Computed values

formula; case; method; remark; ⁷⁵As nuclear quadrupole coupling constant [MHz]; Voronoi spin population of the atom [electrons]
gallium arsenide; gallium vacancy (VGa), charge 0, spin 3/2, about C3v symmetry, nucleus: As with 4 Ga at 2.45 to 2.47 Å, 7.96 Å from the atom with the most spin, mean of 3 alike; PBEsol on HSE06 geometries; not a gapped ground state in this method; 8.45; 0.037